Compound, Space group, Method, B_0 [GPa]
ZrCuAg₂, I4̄m2, PET-OMAD-S (machine-learned potential), 124